Calculated properties

PET-MAD-S 1.6 (machine-learned potential) run on CdZn5Te6 [R3], neutral Te vacancy (site 3 of 4), 24-atom cell, from the pure elements finished: energy of formation = 3.42 eV
r²SCAN run on Sn2Te3 [R-3m], neutral B interstitial, 35-atom cell, Sn-rich (remark: doubtful: it includes the strain energy of another functional's geometry) finished: energy of formation = 1.57 eV